Calculated properties

LiAg<sub>3</sub> in P6<sub>3</sub>/mmc; PBE; DOS at E<sub>F</sub> 0.316 states/eV per atom